Computed values

At the HSE06 level, Al on Hf's site next to F on O's site in HfZrO4 (space group Pc) (polar orthorhombic phase, Hf and Zr in alternate (001) planes, charge -1, spin 1/2, on the O site with 2 Hf and 1 Zr at a mean 2.11 Å, about C1 symmetry, nucleus: Hf with 7 O at 2.06 to 2.33 Å, 3.26 Å from the atom with the most spin) (remark: hardly checked against measurements for such a metal; the isotropic part lacks core polarization) shows a ¹⁷⁷Hf A-tensor eigenvalue of smallest magnitude of -5.71 MHz, a ¹⁷⁷Hf HFC principal value Aii (second largest in magnitude) of -10.9 MHz and a largest-magnitude principal value of the ¹⁷⁷Hf hyperfine tensor of -12.9 MHz.
According to HSE06, Al on Hf's site next to interstitial H in HfO2 (space group Pca21) (charge +1, spin 1/2, about C1 symmetry, nucleus: Hf with 7 O at 2.04 to 2.23 Å, 2.04 Å from the atom with the most spin) (remark: a lower, rearranged state exists; the electron may be partly the host's own; the isotropic part lacks core polarization) has a ¹⁷⁷Hf A-tensor eigenvalue of smallest magnitude of -24.7 MHz, a ¹⁷⁷Hf HFC principal value Aii (second largest in magnitude) of -26.2 MHz and a largest-magnitude principal value of the ¹⁷⁷Hf hyperfine tensor of -27.0 MHz.
At the HSE06 level, Mn on Hf's site in HfSiO4 (space group I41/amd) (charge 0, spin 3/2, about C2v symmetry, nucleus: Hf with 8 O at 2.09 to 2.27 Å, 3.47 Å from the atom with the most spin, mean of 2 alike) (remark: hardly checked against measurements for such a metal; the isotropic part lacks core polarization) shows a ¹⁷⁷Hf A-tensor eigenvalue of smallest magnitude of 2.12 MHz, a ¹⁷⁷Hf HFC principal value Aii (second largest in magnitude) of 2.29 MHz and a largest-magnitude principal value of the ¹⁷⁷Hf hyperfine tensor of 2.85 MHz.
According to HSE06, the (Hf_{Al}–Hᵢ) defect complex in aluminum nitride (charge -1, spin 1/2, about C1 symmetry, nucleus: Hf with 1 H at 1.86 Å and 4 N at 2.03 to 2.15 Å, part of the defect and with the most spin) (remark: hardly checked against measurements for such a metal; the orbital term is left out, and may be large; the isotropic part lacks core polarization) has a ¹⁷⁷Hf A-tensor eigenvalue of smallest magnitude of 86.4 MHz, a ¹⁷⁷Hf HFC principal value Aii (second largest in magnitude) of 89.8 MHz and a largest-magnitude principal value of the ¹⁷⁷Hf hyperfine tensor of 160 MHz.
According to HSE06, the (Hf_{Ga}–Oᵢ) defect complex in beta-gallium(III) oxide (charge 0, spin 1/2, on the Ga site with 6 O at a mean 2.00 Å, about C1 symmetry, nucleus: Hf with 7 O at 2.04 to 2.22 Å, part of the defect, 2.08 Å from the atom with the most spin) (remark: this charge is never the stable one; the isotropic part lacks core polarization) has a ¹⁷⁷Hf A-tensor eigenvalue of smallest magnitude of -26.9 MHz, a ¹⁷⁷Hf HFC principal value Aii (second largest in magnitude) of -28.1 MHz and a largest-magnitude principal value of the ¹⁷⁷Hf hyperfine tensor of -29.7 MHz.
At the HSE06 level, the (Ge_{Zr}–Hf_{Zr}) defect complex in monoclinic zirconium dioxide (charge +1, spin 1/2, about C1 symmetry, nucleus: Hf with 7 O at 2.02 to 2.26 Å, part of the defect, 2.13 Å from the atom with the most spin) (remark: the isotropic part lacks core polarization) shows a ¹⁷⁷Hf A-tensor eigenvalue of smallest magnitude of -19.7 MHz, a ¹⁷⁷Hf HFC principal value Aii (second largest in magnitude) of -21.0 MHz and a largest-magnitude principal value of the ¹⁷⁷Hf hyperfine tensor of -22.4 MHz.